| Compound | Space group | Theory | Width of the hyperbolic region [eV] | Average interband contribution to Im(ε) in the 800–2500 nm range |
|---|---|---|---|---|
| hexagonal Hf4AuC2Bi | P-6m2 | r²SCAN | 0.00 | 44 |
| IrAgZn2 | P4/mmm | r²SCAN | 0.00 | 14 |
| rhombohedral CaAg2Zn9 intermetallic | R-3m | r²SCAN | 0.00 | 57 |
| La5Sn11 | Immm | r²SCAN | 0.00 | 41 |
| monoclinic La8Ag2Al intermetallic | C2/m | r²SCAN | 0.00 | 51 |
| hexagonal SrScGa4 intermetallic | P6/mmm | r²SCAN | 0.24 | 21 |
| tetragonal ScMg2Ni intermetallic | I4/mmm | r²SCAN | 0.00 | 32 |
| IrPd2Ga8 | C2/m | r²SCAN | 0.00 | 45 |
| orthorhombic HfNTe | Pmmn | r2SCAN+rVV10 | 2.14 | 0.98 |
| SiBiP | P3m1 | r2SCAN+rVV10 | 1.32 | 0.72 |
| monoclinic Y3Mg7Pt4 intermetallic | C2/m | r²SCAN | 0.00 | 43 |
| rhombohedral Y8Te4Se3S | R-3m | r2SCAN+rVV10 | 0.30 | 23 |
| Ba4AuZn3 | Pmm2 | r²SCAN | 0.00 | 30 |
| orthorhombic AgIn2Ga2 intermetallic | Ibam | r²SCAN | 0.00 | 63 |
| monoclinic Mg8Ni2Pd intermetallic | C2/m | r²SCAN | 0.00 | 31 |
| tetragonal La5Zn intermetallic | P4/mmm | r²SCAN | 0.00 | 43 |